DFT results

Within r2SCAN+rVV10, amorphous Si84Mg16 oxynitride with 30% N (remark: a learned potential made the glass) is found to have a mass density of 2.70 g/cc.

a-Ag17Se83 (at.%) was studied in r2SCAN+rVV10 (remark: a learned potential made the glass), where its mass density equals 5.25 g/cc.

a-Si0.52Mg0.48O0.74N0.52 was studied in r2SCAN+rVV10 (remark: a learned potential made the glass), where its mass density equals 2.897 g/cc, its E equals 143.360 GPa, its mean coordination of the cations equals 4.367, its mean bond length equals 1.896 angstrom and its per-atom formation energy equals -2.192 eV atom⁻¹.

a-Ge29Sb12Se37S22 (at.%) was studied in r2SCAN+rVV10 (remark: a learned potential made the glass), where its mass density equals 4.264 g/cc, its E equals 22.293 GPa, its average atomic coordination equals 2.730, its mean bond length equals 2.422 angstrom and its per-atom formation energy equals -0.197 eV atom⁻¹.

Within r2SCAN+rVV10, a-Sb33Te42Se25 (at.%) (remark: a learned potential made the glass) is found to have a mass density of 5.637 g/cc, an E of 21.646 GPa, an average atomic coordination of 2.624, a mean bond length of 2.796 angstrom and a per-atom formation energy of -0.058 eV atom⁻¹.

Within r2SCAN+rVV10, a-Si0.57Al0.43O1.53N0.17 (remark: a learned potential made the glass) is found to have a mass density of 2.70 g/cc.

a-In2O3-ZnO (molar ratio 55:45) was studied in r2SCAN+rVV10 (remark: a learned potential made the glass), where its mass density equals 6.618 g/cc, its E equals 104.067 GPa, its mean coordination of the cations equals 5.245, its mean bond length equals 2.119 angstrom and its per-atom formation energy equals -1.717 eV atom⁻¹.

Within r2SCAN+rVV10, a-HfO2-TiO2 (molar ratio 81:19) (remark: a learned potential made the glass) is found to have a mass density of 8.480 g/cc, an E of 141.054 GPa, a mean coordination of the cations of 6.225, a mean bond length of 2.072 angstrom and a per-atom formation energy of -3.646 eV atom⁻¹.